Calculated properties

* electron-induced ion-pair dissociation of gaseous TaCl₄(NiPr₂) into the TaCl₄⁻ anion and a rearranged NiPr₂⁺ cation: PBE0-D3(BJ)//ωB97X-D3(BJ) (remark: not checked against measurements; a ground state's spin is unsure) thermochemical threshold energy at 0 K 6.07 eV
* gas-phase dissociative ionization e⁻ + NbF5(NCMe) → NbF4(NCMe) + F⁺ + 2 e⁻, NCMe: acetonitrile: r²SCAN-D4//ωB97X-D3(BJ) (remark: not checked against measurements) thermochemical threshold energy at 0 K 23.03 eV
* the gas-phase dissociative ionization e⁻ + TiCl3(dmp) → TiCl3 + dmp⁺ (rearranged) + 2 e⁻, dmp: 3-dimethylaminopropyl: B2GP-PLYP-D3(BJ)//ωB97X-D3(BJ) (remark: not checked against measurements) thermochemical threshold energy at 0 K 7.91 eV
* SnCl₃⁻ formation through loss of neutral SiH₃O in DEA to gaseous SnCl₃(OSiH₃): CCSD(T)//ωB97X-D3(BJ) (remark: not checked against measurements) thermochemical threshold energy at 0 K -0.15 eV